Computed values

- tetragonal ordered In0.75Ga0.25Sb [P-4m2], neutral point defect Sb_i, 32-site supercell, all Δμ = 0 relative to the elemental phases: r2SCAN (remark: doubtful) defect formation enthalpy ΔHf 2.77 eV
- CuAu5, (100)-cut slab, ca. 10 Å thick: PBEsol (remark: doubtful) near-Fermi-level density of states (DOS, window half-width ≈ 0.2 eV) 0.368 states/eV per atom
- orthorhombic PdRu5Zr6 [Immm], (001) surface plane, film thickness 20.7 Å: r2SCAN specific surface energy 2.07 J m-2
- Hf2TaC2N [P3m1], neutral N-on-C antisite (next to 3 Hf and 3 Ta), 54-atom cell, from the pure elements: r2SCAN defect formation enthalpy ΔHf -1.03 eV
- triclinic Al2GaInB2Sb6 [P1]: SevenNet-0 (machine-learned potential) polycrystalline longitudinal sound velocity 3.721 km/s, shear sound speed (polycrystalline) 1.667 km/s, θD from elastic constants 188.7 K
- Sc4CSeS [Imma]: r2SCAN near-Fermi-level density of states (DOS, window half-width ≈ 0.4 eV) 0.545 states/eV per atom
- tetragonal Ni2YLa2B2N3 [I4/mmm]: r2SCAN+rVV10 near-Fermi-level density of states (DOS, window half-width ≈ 0.2 eV) 0.444 states/eV per atom
- CsLiI2 [P4/nmm]: r2SCAN volume 42.1 Å^3/atom
- rhombohedral GaPdO2 [R-3m], (11-20) surface plane, film thickness 8.8 Å: HSE06 (remark: doubtful: it includes the strain energy of another functional's geometry) specific surface energy 1.26 J m-2
- monoclinic Ga3PtBa [C2/c], point defect Li_Ga (5-fold site), 1/18 substitution: PBEsol energy of substitution 0.88 eV
- orthorhombic Fe14MnGe [Cmmm], neutral point defect Va_Fe (site 6 of 6), 32-site supercell: SOGGA near-Fermi-level density of states (DOS, window half-width ≈ 0.4 eV) 1.058 states/eV per atom, spin polarization near the Fermi level 0.98 %, total magnetization of the cell 67.18 Bohr magnetons, maximum local spin moment 2.773 Bohr magnetons
- monoclinic Al6P3As2Sb [Cm], neutral point defect Sb_Al (site 2 of 6), 72-site supercell, all Δμ = 0 relative to the elemental phases: r2SCAN+SOC (remark: doubtful: it includes the strain energy of another functional's geometry) defect formation enthalpy ΔHf 2.96 eV